Task: estimate the r²SCAN result for Mn2Ni2Sb (space group P3m1).
Answer: mass density 7.59 g/cm3, energy relative to the most stable decomposition products 100 meV per atom, E_coh 3.91 eV/atom and Fermi-level density of states 0.22 per eV per atom

Q: What does r²SCAN+U give for CsCoFeO4 (space group I-4)?
A: The volume is 19.9 Å³ per atom.

Task: estimate the r²SCAN+U result for LiNiFeF6 (space group P42nm).
Answer: degree of spin polarisation of a current flowing in the best direction 0.0 %, max. AM spin splitting 0.00 eV, average altermagnetic spin splitting 0.000 eV and energy by which the lowest altermagnetic ordering is favored over its best non-AM competitor -0.8 meV per magnetic atom

Q: What does r²SCAN+U give for cubic Na2LiFeF6 (space group Fm-3m, no. 225)?
A: The net magnetic moment μ is 0.00 μ_B/atom.

Task: estimate the r²SCAN+rVV10 result for orthorhombic RaBaPb (space group Pnma, no. 62).
Answer: net magnetic moment μ 0.00 μ_B/atom

Task: estimate the GGA-PBE result for OsBe2 (space group I4/mmm).
Answer: volume 10.3 Å³ per atom

Task: estimate the vdW-DF-cx result for SbAsTeS (space group P21/m).
Answer: mass density 5.72 g/cm3, energy relative to the most stable decomposition products 58 meV per atom and Fermi-level density of states 0.11 per eV per atom

Q: What does r²SCAN+U+rVV10 give for tetragonal RbCrCl3 (space group P4/mbm, no. 127)?
A: The E_f is -1.75 eV/atom.

Q: What does r²SCAN+U give for triclinic FeThI5Br (space group P1, no. 1)?
A: The volume is 46.5 Å³ per atom.

Task: estimate the r²SCAN+rVV10 result for monoclinic Be2Al2S5 (space group C2/c, no. 15).
Answer: net magnetic moment μ 0.00 μ_B/atom

Q: What does GGA-PBE give for TaVOs2 (space group Fm-3m)?
A: The volume is 15.1 Å³ per atom.

Task: estimate the r²SCAN+rVV10 result for cubic Lu2HgTe4 (space group Fd-3m, no. 227).
Answer: calculated energy band gap 0.00 eV